GGA-PBEsol predicts that monoclinic V2NbHfO8 (P2) (spin polarization neglected) (remark: doubtful) has a DOS within ~0.4 eV of E_F of 0.779 states/eV per atom.
GGA-PBE predicts that a sheet of GeSnSSe3 has a calculated direct band gap of 0.435 eV.